Simulation summary

crystal & symmetry & case & method & remark & calculated electronic band gap [eV] \\
\hline
BaSr$_{2}$ZnSb$_{2}$O & I4mm & - & SCAN & - & 0.00 \\
Cu$_{2}$NiAl$_{3}$ & P4/mmm & constrained to the Ru$_{2}$NiAl$_{3}$ lattice & PBEsol & - & 0.00 \\
PtPdNi$_{2}$SiGe$_{3}$ & Pm & uniaxial strain ε = -1.6% along [001] & r²SCAN & - & 0.00 \\
W$_{3}$Se$_{2}$Te$_{4}$ & P-6m2 & - & rVV10 & - & 0.39 \\
MnNi5Ga6 & Immm & +2% biaxial strain in the (001) plane & HSE06 & not the ground state; doubtful: it relaxed to a cell whose proportions differ from the given one's by over 8% & 0.00 \\
SnInSbTe$_{4}$ & - & 2D sheet & LDA (VWN) & - & 0.30 \\
Hf2In2C & R-3m & -1.5% biaxial strain in the (0001) plane & HSE12s & - & 0.00 \\
HfTa$_{2}$Pt$_{2}$S$_{10}$ & C2/m & external pressure of 3 GPa & rev-vdW-DF2 & - & 0.00 \\
anosovite-type tritantalum pentanitride & - & uniaxial strain ε = -1.5% along [100] & mBJ & - & 2.27 \\
MgCdZnSe$_{3}$ & Imm2 & - & HSE06 & - & 2.38 \\
HfNbSe$_{2}$Te$_{2}$ & C2/m & +0.5% isotropic strain within the (100) plane & rev-vdW-DF2 & - & 0.00 \\
MgZn5S6 & C222 & -3% uniaxial strain along [001] & mBJ & - & 3.84 \\
Pt$_{3}$Cu$_{4}$ & R3m & external pressure of 3 GPa & OFR2 & - & 0.00 \\
CuZnAlSe$_{3}$ & Cm & - & HSE06 & - & 1.75 \\
LiTiRhGe & F-43m & - & PBEsol+DMFT & - & 1.08 \\
AuZnAs & P-43m & - & PBEsol & - & 0.00 \\